Computed values

| Formula | Space group | Case | measured | Theory | Remark | E_form [eV/atom] |
|---|---|---|---|---|---|---|
| Ru2NiAl3 | #123 | - | - | HSE06 | doubtful: it includes the strain energy of another functional's geometry | -0.85 |
| SnZnTe2 | #186 | - | - | PBEsol+D3(BJ) | - | -0.05 |
| InGa3Se3S | #6 | - | - | rev-vdW-DF2 | - | -0.56 |
| ordered Ta0.25Nb0.75Ni | #107 | - | - | PBEsol | - | -0.18 |
| Sn3SiGe4C8 | #42 | - | - | PBEsol | - | 0.48 |
| B3PN2 | #63 | - | - | RPA@r²SCAN | - | -0.61 |
| AgAlSiSe4 | #82 | - | - | r²SCAN+D3(BJ) | doubtful: it includes the strain energy of another functional's geometry | -0.62 |
| NbCrTe5 | #11 | - | - | TM | doubtful: it includes the strain energy of another functional's geometry | -0.37 |
| Ni7PtSn8 | #164 | - | - | PET-OMat-S (machine-learned potential) | - | -0.29 |
| Ca4Mg2Co3Rh | #5 | - | - | MACE-MPA-0 (machine-learned potential) | - | -0.02 |
| PdAu2Al6 | #71 | - | - | MS0 | doubtful: it includes the strain energy of another functional's geometry | -0.65 |
| BaSnS3 | #62 | - | - | PBEsol | - | -1.20 |
| PtTeSe3S | #1 | - | - | optB88-vdW | doubtful: it includes the strain energy of another functional's geometry | -0.13 |
| Sc4C2F3 | P-3m1 | - | - | rVV10 | - | -2.19 |
| GaAl2Te3 | C2/m | sheet, 1 layer | - | PBEsol+D3(BJ) | - | -0.12 |
| Hf2ZrMo3N6 | #189 | - | - | HSE06 | doubtful: it includes the strain energy of another functional's geometry | -0.97 |
| Be6Mn8Si6O24SeS | P23 | - | - | PBEsol | not the ground state | -2.24 |
| ScBi3Se6 | #11 | - | - | PBEsol | - | -0.64 |
| CaMg8Rh4 | #139 | - | - | LDA | - | -0.35 |
| epsilon1-Cu3Ge | Pmmn | - | - | PET-OMat-S (machine-learned potential) | - | -0.01 |
| Sr3Ca3Ga4P8 | C2 | - | - | r2SCAN | - | -1.04 |
| SrRuPF | #129 | - | - | PET-MAD-S 1.6 (machine-learned potential) | - | -2.29 |
| Mg2Sn2GeO8 | #5 | - | - | MS2 | doubtful: it includes the strain energy of another functional's geometry | -2.03 |
| PtPd3Te5Se3 | #1 | - | - | OFR2 | doubtful: it includes the strain energy of another functional's geometry | -0.37 |
| Y5Sc3As8 | #166 | - | - | PBEsol | - | -1.50 |
| Au3Ga2Al | Pmmn | - | - | N12 | doubtful: it includes the strain energy of another functional's geometry | -0.25 |
| Cd4Hg3ZnS8 | #6 | - | - | LDA | doubtful: it includes the strain energy of another functional's geometry | -0.52 |
| Ba5BiSbO2 | #8 | - | - | HSE06 | - | -1.78 |
| corundum-type V2O3 | R-3c | - | formation enthalpy -1210 kJ/mol (298 K) | RPA@r²SCAN | - | -2.45 |
| ordered SnS1.75Te0.25 | #6 | - | - | r²SCAN+rVV10 | - | -0.51 |
| ordered Mg1.5Cd0.5Ge | #224 | - | - | SCAN | doubtful: it includes the strain energy of another functional's geometry | -0.22 |
| ordered Ta0.75Nb2.25Cr | #221 | - | - | r2SCAN | - | 0.19 |